crystal & symmetry & theory & result \\
\hline
TaCo2 & Cmmm, orthorhombic & PBEsol & formation energy -0.27 eV/atom \\
Bi2Sb2O3 & R-3m, rhombohedral & HSE06+D3(BJ) & calculated Eg 0.00 eV \\